Computed values

Cd3 S2 Te2 Zn1 in P3m1; Stillinger-Weber (force field); lowest optical phonon at the zone centre (negative if imaginary): 44.00 cm⁻¹
Cs2SnBr3ClI2 in Fmm2; DFT (r2SCAN); density: 4.273 g/cm³; mean distance to the nearest neighbour: 2.938 Å; lattice constant a: 10.92 Å; lattice constant b: 11.46 Å; lattice constant c: 11.35 Å; mean distance from Br to its nearest neighbour: 2.646 Å
Au1 Hf1 In1 in F-43m, biaxial ε_∥ = -1%, (001) plane; DFT (PBEsol); theoretical band gap: 0.30 eV
niobium in Fddd, +1.5% equibiaxial strain in (010), other strain components zero; MGGAC; density of states within about 0.2 eV of the Fermi level: 1.078 states/eV per atom; mean Fermi velocity: 5.585 10⁵ m/s
Ag1 Bi1 F4 in I41/amd, biaxial ε_∥ = +2.4%, (001) plane; CAM-B3LYP; volume: 15.8 Å³ per atom
Ga7N3Sb4 in R3; AM05; density of states within about 0.4 eV of the Fermi level: 0.187 states/eV per atom
Co1 Ga2 V1 in P4/mmm; DFT (PBEsol); elastic constant C13: 158.5 GPa; elastic constant C33: 208.8 GPa; elastic constant C44: 128.4 GPa; Poisson's ratio (Hill average): 0.310; longitudinal speed of sound in a polycrystal: 5.853 km/s; transverse speed of sound in a polycrystal: 3.072 km/s
Nb1 Ta1 V3 in Cm; DFT (r2SCAN); lattice constant a: 9.885 Å; lattice constant b: 3.122 Å; lattice constant c: 6.853 Å; density: 9.284 g/cm³; mean distance to the nearest neighbour: 2.609 Å; β of the conventional cell: 133.8 °
K2 P1 Rb1 S4 in I-42m; DD-RSH-CAM; theoretical smallest direct gap: 5.335 eV
Mn4 Sc1 Ti1 in F-43m; DFT (PBEsol); density of states within about 0.2 eV of the Fermi level: 1.241 states/eV per atom; spin polarisation near the Fermi level: 33.97 %; shear modulus (Hill average): 44.04 GPa; Young's modulus (Hill average): 123.2 GPa; elastic constant C11: 252.2 GPa; elastic constant C12: 178.4 GPa
tantalum nitride in I41md, biaxial ε_∥ = +1.6%, (001) plane; DFT (PBEsol); energy relative to the unstrained cell: 13.73 meV/atom; mean in-plane stress, positive in tension: 13.08 GPa
Cd1 Hg1 Mg2 Te4 in P3m1; hybrid DFT (HSE06); theoretical smallest direct gap: 1.335 eV
Ir1 Ni3 Sc2 in R-3m; DFT (PBEsol); bulk modulus: 180 GPa
As1 In5 P1 Sb3 in Imm2; DFT (r2SCAN); volume: 31.8 Å³ per atom
ZrTaSnSe6 in P3m1; rVV10; formation energy: -0.74 eV per atom
Ir1 Ru1 Si4 Ti4 in C2/m; PET-MAD-S 1.6 (machine-learned potential); transverse speed of sound in a polycrystal: 3.345 km/s; elastic Debye temperature: 454.6 K
Br2 Cs3 F1 H1 Rb1 in Pm; DFT (PBEsol); bulk modulus: 13 GPa
Ge1 Hg1 Mg2 in Fm-3m; DFT (LDA); theoretical band gap: 0.00 eV
S6 Sn2 Zr1 in R-3; DFT (LDA) (remark: without LO-TO splitting); highest zone-center phonon frequency: 329 cm⁻¹
Mg3Y2Sc in P4/mmm; DFT (r2SCAN); formation energy: -0.10 eV per atom
famatinite-type Cu3AsSe4; hybrid DFT (HSE06); volume: 21.6 Å³ per atom
In3 Pd2 Ti1 Zr2 in Amm2; DFT (PBEsol); volume: 19.2 Å³ per atom
indium monoselenide in C2/m; r²SCAN+D3(BJ) (remark: doubtful: it relaxed to a cell whose proportions differ from the given one's by over 8%); volume: 26.8 Å³ per atom
Al1 C1 Lu1 O1 in R-3m; DFT (PBEsol); mean electron effective mass: 0.35 electron masses